First-principles data

Calculations on Rh(acac)3 adsorbed on Rh(211) precovered with 5.6 NH per nm² (1.78 nm² cell, acac: acetylacetonate) with rev-vdW-DF2 yield an adsorbate net charge from Bader charge analysis of -0.10 e, a work function shift upon adsorption of -0.17 eV and a highest harmonic wavenumber of the adsorbate of 3108 cm⁻¹.
Calculations on HCOO adsorbed on an Ir(111) slab already carrying 2.5 Me-amd per nm² (1.61 nm² cell, Me-amd: N,N'-dimethylacetamidinate) with rev-vdW-DF2 yield an adsorbate net charge from Bader charge analysis of -0.58 e, a work function shift upon adsorption of -0.08 eV and a highest harmonic wavenumber of the adsorbate of 2880 cm⁻¹.
Calculations on AlH3(N(CH3)3) adsorbed on Al-terminated RuAl(100) precovered with 2.5 Me-amd per nm² (1.61 nm² cell, Me-amd: N,N'-dimethylacetamidinate) with rev-vdW-DF2 yield an adsorbate net charge from Bader charge analysis of -0.70 e, a work function shift upon adsorption of -0.24 eV and a highest harmonic wavenumber of the adsorbate of 3061 cm⁻¹.
With rev-vdW-DF2, we obtain for N2H4 adsorbed on Mo(321) precovered with 1.2 C6H6 per nm² (1.67 nm² cell) an adsorbate net charge from Bader charge analysis of 0.01 e, a work function shift upon adsorption of -0.59 eV and a highest harmonic wavenumber of the adsorbate of 3392 cm⁻¹.
With rev-vdW-DF2, we obtain for SiH3CH3 adsorbed on Si-terminated CoSi2(111) precovered with 9.9 Cl per nm² (1.12 nm² cell) (remark: the surface itself rearranges; the layer has a lower arrangement that the search missed; may include a further rebuilding of the surface) an adsorbate net charge from Bader charge analysis of 0.01 e, a work function shift upon adsorption of 0.04 eV and a highest harmonic wavenumber of the adsorbate of 3032 cm⁻¹.
Calculations on adsorbed cyclo-CCHCHCHCH on hexagonal MoSi$_{2}$(10$\bar{1}$1) with Si termination with rev-vdW-DF2 yield an adsorbate net charge from Bader charge analysis of -1.33 e, a ΔΦ (after minus before adsorption) at one adsorbate per 1.07 nm² of -0.52 eV and a highest harmonic wavenumber of the adsorbate of 3126 cm⁻¹.
Calculations on OOH adsorbed on Ru(0001) precovered with 1.9 chd per nm² (1.59 nm² cell, chd: 1,3-cyclohexadiene) with rev-vdW-DF2 (remark: an adsorbed state may be short-lived) yield an adsorbate net charge from Bader charge analysis of -0.57 e, a work function shift upon adsorption of 0.42 eV and a highest harmonic wavenumber of the adsorbate of 3237 cm⁻¹.